Simulation summary

- InCu2Sb [Pmn2_1]: PBE formation energy 0.0 eV/atom